First-principles data

| compound | space group | system | functional | remark | result |
|---|---|---|---|---|---|
| gaseous TaCl4(OAc) | - | name: (acetato)tetrachlorotantalum | ωB97M-V//ωB97X-D3(BJ) | - | weight of Ta-centered 5d orbitals in the relaxed anion's excess-electron orbital 70 %; weight of Cl-centered 3p orbitals in the relaxed anion's excess-electron orbital 20 %; weight of C-centered 2p orbitals in the relaxed anion's excess-electron orbital 4 %; contribution from outside the free atoms' occupied shells to the extra electron's orbital in the optimised anion 6 %; r.m.s. radius of the attached electron's orbital in the geometry-optimised anion 1.7 angstrom |
| Ru(0001) slab with an ordered (2×2) overlayer of O adatoms in threefold hcp positions (¼ monolayer) | - | O atom (bonded to C and Al, and to Ru of the surface) of intact adsorbed AlMe2(OiPr), 0.99 nm⁻² coverage | r2SCAN ΔSCF on r2SCAN+rVV10 geometries | its lab check passed, but had no case like this | Fermi-referenced O 1s XPS binding energy calibrated to a single measured peak 530.72 eV |
| amorphous HfSiO$_4$ network | - | reaction Hf-O + NH3 → Hf-NH2 + H-O of one molecule with one Hf-O bond, one bond selected for low TS and product energies, r = 1.97 Å, CN(attacked Hf) = 6 O, CN(leaving O) = 2 Hf, angle at the leaving atom 107° | r2SCAN on r2SCAN+rVV10 geometries | barely checked against measurements; a learned potential made the glass; other bonds change too; probably about 0.2 eV too low, to judge by coupled cluster on molecules; the search is unsure in glasses with a metal; includes the molecule's move from another atom, where it may react more easily; the attacked bond doesn't fully break | activation energy relative to the molecule's lowest-energy state next to the bond 1.79 eV |
| gas-phase dissociative ionization e⁻ + Ir(MeCp)(CO) → Ir(CO) + MeCp⁺ + 2 e⁻ | - | - | B2GP-PLYP-D3(BJ)//ωB97X-D3(BJ) | not checked against measurements; a ground state's spin is unsure | 0 K thermochemical threshold energy 11.15 eV |
| wurtzite-structure AlN containing 4.17 at.% zinc and 4.17 at.% silicon relative to total cations | - | σ = 0, Al$_{44}$Zn$_2$Si$_2$N$_{48}$ SQS (one configuration), homogeneous P reversal, wurtzite → h-BN-like → inverted wurtzite | r2SCAN+rVV10 | - | transition-state cell volume normalized per cation site 19.56 Å3; c/a ratio in the transition-state geometry 1.296; calculated energy gap (at the transition state) 3.75 eV |
| TiAl$_3$ | I4/mmm | boron trapped by the titanium vacancy, 5 Al and 3 Ti around the B atom, Al of the host moved out of lattice position | DFT-r2SCAN | rough, from a coarse k-mesh | trace of the relaxation volume tensor -3.9 Å3 |
| thermal ALD of MoSi2 on Si-terminated tetragonal MoSi2(112) from Mo(C6H6)2, then Si3H8 | - | doses: 10 Pa for 2 s then 100 Pa for 10 s, with 5 s purges | a mean-field microkinetic model on RPBE//rev-vdW-DF2 (worse than guessing on published processes) | this model missed its lab check; the model has no sink for the precursor's carbon, so any that stays limits growth; saturation is unsure, as dense layers rebuild the surface; no growth of MoSi2; that may be false, as this functional puts deposition too far uphill | net GPC (Mo, 100 °C) 0.00 atoms/nm²; net GPC (Si, 100 °C) 0.00 atoms/nm²; net GPC (Mo, 200 °C) 0.00 atoms/nm²; net GPC (Si, 200 °C) 0.00 atoms/nm²; net GPC (Mo, 300 °C) 0.00 atoms/nm²; net GPC (Si, 300 °C) 0.00 atoms/nm² |
| anatase TiO2 with 3 Si for Ti in 8 formula units | - | one quasi-random cell, stress-free | HSE06 on r2SCAN+rVV10 geometries | the same calculation in r2SCAN+rVV10 missed its lab check; these methods wrongly put other TiO2 phases below rutile | total energy with respect to the rutile phase -18.2 meV per formula unit |
| amorphous Si$_4$O$_5$N$_2$ network | - | one triplet O2 molecule, bottleneck of one supercell, Si8N3O5 ring, centered 1.96 Å from the nearest atom of the pristine host, shortest guest–host distance 2.42 Å for O···O | transition-state theory on r2SCAN+rVV10 | not checked against measurements; a learned potential made the glass; the search can miss sites where the gas takes an electron or reacts; uncertain by an order of magnitude or more; a real film may be far more permeable | decadic logarithm of the gas permeability coefficient in mol·m⁻¹·s⁻¹·Pa⁻¹ for that cell at infinite dilution and 25 °C -29.0; decadic logarithm of the gas permeability coefficient in mol·m⁻¹·s⁻¹·Pa⁻¹ for that cell at infinite dilution and 200 °C -23.9; decadic logarithm of the gas permeability coefficient in mol·m⁻¹·s⁻¹·Pa⁻¹ for that cell at infinite dilution and 400 °C -21.2; decadic logarithm of the gas permeability coefficient in mol·m⁻¹·s⁻¹·Pa⁻¹ for that cell at infinite dilution and 900 °C -18.4 |
| single gas-phase pair of neutral Al and Sn atoms | - | lowest-lying state found, unrestricted orbitals | scalar-relativistic r2SCAN | - | mean-square total spin ⟨S²⟩ at a distance of 1.2 Å 0.76; mean-square total spin ⟨S²⟩ at a distance of 1.3 Å 0.76; mean-square total spin ⟨S²⟩ at a distance of 1.4 Å 0.76; mean-square total spin ⟨S²⟩ at a distance of 1.5 Å 0.77; mean-square total spin ⟨S²⟩ at a distance of 1.6 Å 0.77; mean-square total spin ⟨S²⟩ at a distance of 1.8 Å 0.77 |
| amorphous oxide of In and Zn in the atomic ratio 1:2 | - | O atom (neighbours Zn at 2.02 Å (which has 4 O), Zn at 2.06 Å (4 O), Zn at 2.09 Å (4 O), In at 2.12 Å (5 O); 2.34 Å from the defect) at an O vacancy (charge +2; the missing O was bonded to 3 In and 2 Zn; nearest metals Zn at 2.2 Å, In at 2.4 Å, In at 2.4 Å, Zn at 2.4 Å and In at 2.6 Å) | HSE06 on r2SCAN geometries | such values missed their lab check; a learned potential made the glass | nuclear quadrupole coupling constant C_Q of ¹⁷O 3.66 MHz; EFG asymmetry parameter η 0.42 |
| (2×1)-reconstructed Si(100) surface with each dimer atom capped by a single H | - | loss peak (mostly the Si-H stretch of SiH bonded to three Si) in the infrared difference spectrum (after less before, reacting groups only, field normal to the surface, 20 cm-1 line width) of the step Si-H* + SiMe3Cl → Si-SiMe3* + HCl, 1.2 nm² surface cell | r2SCAN+rVV10 | the product may have lower forms | harmonic wavenumber 2157 1/cm |
| the reactant complex of the gas-phase oxidative addition Ir(acac) + SiH2Cl2 → Ir(SiH2Cl)(acac)Cl | - | singlet; acac: acetylacetonate | ωB97X-D3(BJ) | - | length of the Si–Cl bond that is cleaved in the reaction 2.08 angstrom; Si-Cl MBO (bond broken on reaction) 1.01; Ir–Si separation for the bond created by the reaction 3.44 angstrom; iridium-silicon bond order from Mayer analysis for the bond that the reaction forms 0.04; Ir–Cl separation for the bond created by the reaction 2.36 angstrom; iridium-chlorine bond order from Mayer analysis for the bond that the reaction forms 0.45 |
| the aqueous cleavage of the P-O bond of [PH(O)(OH)-OPH(O)2]⁻ by water | - | 3 further explicit waters, in pure water, direct path with no adduct | ωB97M-V/C-PCM//B3LYP-D4 | this method missed its lab check; the change with temperature is unreliable | per-bond log10 TST rate (rate in s⁻¹) in water alone at T = 80 °C -2.9; per-bond log10 TST rate (rate in s⁻¹) in water alone at T = 160 °C -1.5 |
| gas-phase dissociation Hf(OMe)4(CO) → Hf(OMe)4 + CO | - | - | B2GP-PLYP-D3(BJ)//ωB97X-D3(BJ) | not checked against measurements | bond strength (BDE, 0 K) 0.11 eV |
| gas-phase dissociative electron capture by [InF$_3$(thf)] producing [InF$_3$]⁻ and neutral tetrahydrofuran | - | thf: tetrahydrofuran | B2GP-PLYP-D3(BJ)//ωB97X-D3(BJ) | not checked against measurements | 0 K thermochemical threshold energy -1.09 eV |
| reaction SiClCH3* → SiCH3* + Cl* on Si-terminated ZrSi2(021) (axes c < a < b) | - | - | r2SCAN+rVV10//rev-vdW-DF2 | not checked against measurements | reaction energy with each species adsorbed separately -0.78 eV |
| GaAs (F-43m) with Cd on 3.12% of the Ga sites (6.9×10²⁰ cm⁻³) | - | periodic array of neutral dopants, at the undoped r2SCAN lattice, no spin-orbit coupling | LAK on r2SCAN geometries | the same calculation in HSE06 missed its lab check | calculated band gap change of the undoped host at the same hole concentration in a jellium background 0.000 eV; shift of the absorption edge to higher energy in the dopant-free host with the same number of holes in jellium 0.414 eV; optical mass of the pristine host at the same hole density with compensating jellium 0.427 m_e; unscreened free-carrier plasma energy of the dopant-free host under p-type jellium doping to the same carrier concentration 1.49 eV |
| Ru at the coincidence-site interface joining Cu(001) to TiN(001) | - | 1 solute per 0.83 nm², 13:9 surface unit cell match, twist angle 33.7°, TiN strain 1.5% and 1.5% | DFT-r2SCAN | this method missed its lab check; an idealized interface, with no sites tried inside the TiN | free-surface minus interface segregation energy per solute atom (Rice-Wang, negative = embrittling), with the solute on the TiN fracture surface 2.86 eV; solute-induced change in the work of separation per unit area, with the solute left on the TiN fracture surface 0.55 J/m^2 |
| Al(CH$_3$)Cl/Co(0001) adsorption system | - | - | RPBE//rev-vdW-DF2 | the same calculation in rev-vdW-DF2 missed its lab check; some starts fell apart, so it may be short-lived | reaction energy to form it from solid aluminum and gaseous CH$_4$, HCl and H$_2$ -1.07 eV |
| amorphous In-Ga-Zn oxide (In:Ga:Zn = 4:2:3) | - | O atom (bonded to 2 In and 2 Zn; 3.57 Å from the defect) at an O vacancy holding one H (charge -1; as H on metal; the missing O was bonded to 1 In, 1 Ga and 2 Zn; nearest metals In at 1.4 Å, In at 2.1 Å, In at 2.1 Å, Zn at 3.0 Å and Ga at 3.4 Å) | DFT-r2SCAN | such values missed their lab check; a learned potential made the glass; metals trap two of the electrons, and in HSE06 such forms are almost never as stable as charge +1 | nuclear quadrupole coupling constant C_Q of ¹⁷O -3.19 MHz; EFG asymmetry parameter η 0.66 |
| a-Si$_3$N$_4$ with 4.3 NH$_2$/nm² and 4.3 NH/nm² | - | reaction NH2* + CF3C2H4SH → C3H4F3S* + NH3, surface cell area 1.16 nm² | optB88-vdW//r2SCAN+rVV10 | r2SCAN+rVV10 missed its lab check on barriers; its edge-sharing tetrahedra may be unusually reactive; one patch of a glass that a learned potential made; the slab has a lower form | E$_{TS}$ − E$_{IS}$, with the adsorbed state as initial state (IS) 0.91 eV; E$_{TS}$ relative to the separated reactants 0.03 eV |
| zinc-blende InP | F-43m | V on In's site, neutral, 2 unpaired electrons, 1e20 defects/cm³ | PBEsol (partly with r2SCAN force constants) + T-matrix and Boltzmann transport | the same calculation in r2SCAN missed its lab check; leaves out scattering by the defect's spin or reorientation | κ$_L$ at 200 K 38.8 W m⁻¹ K⁻¹; κ$_L$ at 400 K 20.7 W m⁻¹ K⁻¹; κ$_L$ at 600 K 13.5 W m⁻¹ K⁻¹ |
| amorphous SiO$_2$ with 4.1 Si-CH$_3$ groups/nm² | - | O atom (in CO2; bonded to C) of reacted CO2 (turned into C2H3O2 (with CH3 from the slab, on Si)), 0.69 nm⁻² coverage | r2SCAN+rVV10 | one small patch, and a learned potential made the glass; other products may be lower | bond length d(O-C) 1.20 angstrom; z − z(top heavy atom of the adsorbate-free surface) 0.6 angstrom |
| alpha-Al2O3 | R-3c | Hf on Al's site next to interstitial H, charge 0, atom: O with 3 Al at 1.85 to 1.94 Å and 1 Hf at 2.01 Å, 2.0 Å from the defect | DFT-r2SCAN | - | net Bader charge on O in the ground state -1.55 e; defect-induced change in the Bader charge on oxygen 0.12 e |
| gaseous Mo(O)HCl | - | name: chlorohydridooxomolybdenum | ωB97M-V//ωB97X-D3(BJ) | - | ground-state spin multiplicity (2S + 1) 3 |
| a single Cu adatom at a close-packed step, with Mg in every second site of its edge, of Cu(100) | - | - | r2SCAN+rVV10 | the adatom is metastable, as it's lower once it enters or rearranges the surface; the added element's arrangement is assumed | energy change on moving from the terrace to the foot of the step -0.556 eV |
| ordered Hf$_{0.5}$Zr$_{0.5}$O$_2$ | Pc | interstitial oxygen (O$_{\mathrm{i}}$), polar orthorhombic phase, Hf and Zr in alternate (001) planes, charge +1, spin 1/2, about C1 symmetry, nucleus: O with 2 Zr at 2.13 to 2.32 Å and 2 Hf at 2.15 to 2.23 Å, 2.57 Å from the atom with the most spin | DD-PBE0 on HSE06 geometries | this charge is never the stable one | a$_{iso}$(¹⁷O) -3.55 MHz; electron–nuclear dipolar coupling constant T for ¹⁷O (A∥ = A$_{iso}$ + 2T) -2.75 MHz; eQV_zz/h at the ¹⁷O nucleus -1.17 MHz; Voronoi spin population of the atom 0.014 electrons |
| amorphous form of InGaZnO$_4$ | - | In atom (bonded to 6 O; 3.57 Å from the defect) at interstitial H (charge +1; as a hydroxyl; nearest metals Zn at 2.4 Å, Ga at 2.5 Å, In at 2.8 Å, In at 2.9 Å and Zn at 2.9 Å) | DFT-r2SCAN | not checked against measurements; a learned potential made the glass; includes a lasting rearrangement of the glass; without the cell's charged background, about 0.2 eV higher per unit of positive charge; with the core hole its sign may differ | ΔE$_B$(In 1s, initial state) with respect to the pristine-film In average -0.20 eV; initial-state In 1s core-level shift (CLS) from the same atom's binding energy in the pristine structure 0.15 eV |
| one Br atom on free-standing pristine monolayer h-BN | - | - | transition-state theory on rev-vdW-DF2 on r2SCAN+rVV10 geometries | not checked against measurements; bonds of the sheet break open; the atom probably desorbs more easily than it passes; rough, by a factor of ten or more; no tunnelling | log_10[k(25 °C)/s⁻¹] for crossing the sheet-penetration barrier from the site where it lands -158.3; log_10[k(400 °C)/s⁻¹] for crossing the sheet-penetration barrier from the site where it lands -63.9 |
| heavily W-doped In$_2$O$_3$ (Ia-3) with 3.12% substitution on the In sublattice (9.5×10²⁰ cm⁻³) | - | ordered neutral dopants, site CN = 6 (O neighbors), undoped-host lattice (r2SCAN), site sym. 2, w/o SOC | HSE06 on r2SCAN geometries | this method missed its lab check; another form is close in energy, and other methods may prefer it | Fermi energy E$_F$ above the valence-band maximum (VBM) 3.764 eV; shift of the absorption edge to higher energy 1.181 eV; electron optical mass 0.380 m_e; bare free-carrier plasmon energy 1.86 eV |
| amorphous phase of In-Ga-Zn-O with 1:2:1 cation stoichiometry | - | Ga atom (bonded to 4 O at 1.80 to 1.93 Å) (the higher in coupling of 2 such), sample 3, generated by quenching, no defect introduced | HSE06 on r2SCAN geometries | such values missed their lab check; a learned potential made the glass | quadrupole interaction constant C_Q of the ⁷¹Ga nucleus 17.4 MHz |